Calculated properties

At the a photodiode's simulation (drift-diffusion, with HSE06's gap and AMSET on r2SCAN's bands) level, Hf2ZrO3N2 [Cmcm] (wavelength: 248, thickness: 2000, diameter: 50, bias: 3, gap: HSE06, bands: semilocal) shows a photodiode cut-off frequency of 3.96 GHz, a quantum efficiency η at λ = 248 nm of 100 %, a bandwidth-efficiency product (BEP) of 3.96 GHz and a saturation photocurrent density of 441.1 A/cm².